Computed values

When Rh3Mg2In (P4/mmm, no. 123) is calculated with SevenNet-0 (machine-learned potential), the Hill shear modulus is 47.34 GPa, the E_VRH is 127.7 GPa, the elastic modulus C11 is 178.1 GPa, the elastic modulus C12 is 122.9 GPa, the elastic modulus C13 is 120.9 GPa and the elastic modulus C33 is 178.7 GPa. When Y3O2 (R-3m) (on the lattice of Y3N2) is calculated with r²SCAN, the bulk elastic modulus is 81 GPa. When Hf2Ir2Co2InSi (P-4m2, no. 115) is calculated with PET-OMat-S (machine-learned potential), the formation energy from the elements is -0.46 eV/atom. When Mg6TiO8 (Fm-3m, no. 225) is calculated with PBEsol+U, the calculated bandgap energy is 4.10 eV. We ran r2SCAN+rVV10 on NaBiAg2Cl6 (R3, no. 146) (at 6 GPa) and found that its electron band mass is 1.02 m₀. We ran HSE on ordered Hg0.5Zn0.5S0.75Te0.25 (P4mm, no. 99) (remark: doubtful: it includes the strain energy of another functional's geometry) and found that its formation energy from the elements is -0.25 eV/atom. When KCdCrBr6 (P312) (+1% biaxial strain in the (0001) plane) is calculated with HSE, the net magnetization is 0.33 μB per atom. When Nb2MnTe4 (C2/m, no. 12) (two-up, one-down spin sequence) is calculated with HSE, the net magnetization is 0.23 μB per atom. When ZnGa2GeO6 (P4/mmm, no. 123) is calculated with GGA-PBEsol, the density of states within about 0.2 eV of the Fermi energy is 0.383 states/eV per atom. When C6H10S2 (P21/c) (+0.75% biaxial strain in the (001) plane) is calculated with HSE06+D3, the calculated bandgap energy is 4.76 eV. We ran HSE on SrMgAg2In2 (P-3m1) (remark: without LO-TO splitting) and found that its highest-frequency Γ mode without LO–TO splitting is 178 cm⁻¹. We ran HSE on ordered In0.2Al0.8P0.8Sb0.2 (R3m, no. 160) (+3% biaxial strain parallel to (0001)) and found that its cell volume per atom is 24.1 Å^3/atom. We ran r²SCAN on SrMnPb (P4/nmm) (remark: not the ground state) and found that its net magnetization is 1.54 μB per atom. We ran OFR2 on Fe2Pd3Au (P4/mmm, no. 123) (magnetic ordering: ferromagnetic) (remark: doubtful: it includes the strain energy of another functional's geometry) and found that its formation energy from the elements is -0.07 eV/atom. We ran HSE12s on CrZn12 (Im-3, no. 204) (remark: not the ground state; doubtful) and found that its cell volume per atom is 16.2 Å^3/atom. When Sn4B2TeSe (P-6m2) (on the lattice of Sn4C2TeSe) is calculated with HSE, the calculated bandgap energy is 0.00 eV. When Sn2Te3 (P1, no. 1) (+1% biaxial strain parallel to (001)) is calculated with GGA-PBEsol, the E_strained − E_unstrained is 1.005 meV atom⁻¹ and the direction-averaged in-plane stress σ_ip (positive for tension) is 0.530 GPa. We ran MACE-MPA-0 (machine-learned potential) on MoNi3Co2 (P-6m2, no. 187) and found that its Hill shear modulus is 76.05 GPa, its E_VRH is 204.3 GPa, its elastic modulus C11 is 331.1 GPa, its elastic modulus C12 is 199.4 GPa, its elastic modulus C13 is 131.9 GPa and its elastic modulus C33 is 369.9 GPa. When WRu4NiAl2 (R-3m) (-1.2% biaxial strain in the (10-10) plane) is calculated with PET-OMAD-S (machine-learned potential), the cell volume per atom is 13.1 Å^3/atom. We ran r2SCAN+rVV10 on Mo2IrCo (P4/mmm, no. 123) and found that its density of states within about 0.2 eV of the Fermi energy is 0.525 states/eV per atom and its mean magnitude of the group velocity on the Fermi surface is 6.119 10⁵ m/s. When K2SI3Br3 (Fmm2, no. 42) (+2.4% biaxial strain parallel to (001)) is calculated with PET-OMat-S (machine-learned potential), the cell volume per atom is 37.4 Å^3/atom. When ordered Mg0.5Hg0.5GeP2 (I-4, no. 82) (ε_[001] = +1.2%, uniaxial) is calculated with GGA-PBEsol, the directional harmonic mean hole mass ⟨1/m_h*⟩⁻¹ is 0.240 m₀, the median of the optical transition energies is 3.406 eV, the E_strained − E_unstrained is 0.508 meV atom⁻¹ and the uniaxial normal stress (compression negative) is 0.658 GPa. When Ta2CoIrSi2 (P-4m2) is calculated with SevenNet-0 (machine-learned potential), the lowest ω_opt(Γ) (< 0 if imaginary) is 35.19 cm⁻¹. We ran HSE on TiCu3 (Pm-3m, no. 221) and found that its calculated bandgap energy is 0.00 eV.